[rev-vdW-DF2] bond-breaking step Ru(CH2CHCHCH2)* → Ru(CH2CHCHCH)* + H* on oxygen-precovered ruthenium (0001), 11.8 O nm⁻², 1.02 nm² cell (remark: the barrier may be too high, as the path starts above the reactants' lowest state): C-H bond length in the transition state (breaking bond) = 1.64 Å, transition-state imaginary-mode wavenumber with immobile slab atoms, sign dropped = 796 cm⁻¹, Q_ads^TS (Bader, net) = 0.50 e, ZPE(TS) − ZPE(reactant state) = -0.18 eV